First-principles data

## Sn2Si5C6Ge (R3m)
DFT-r2SCAN results
volume: 13 A^3/atom